Calculated properties

YbMg2Sb2 [#164], +1.5% biaxial strain in the (0001) plane
functional: DFT (r2SCAN)
remark: without LO-TO splitting
maximum zone-center phonon frequency (no LO-TO splitting): 234 cm-1

Hf2ZrC3 [#63], -2.4% biaxial strain in the (001) plane
functional: DFT-PBE
remark: doubtful
d_max from C to its first coordination shell: 2.360 Å

RhIrO4 [#31], +0.75% uniaxial strain along [100]
functional: DFT-PBEsol
d_max from Rh to its first coordination shell: 1.989 Å
⟨ε⊥⟩: -0.258 %

RbCd2AsSe [#119]
functional: DFT (r2SCAN)
unit-cell edge length a: 4.721 Å
unit cell dimension c: 15.16 Å
density: 4.563 g/cm3
average nearest-neighbor distance: 2.755 Å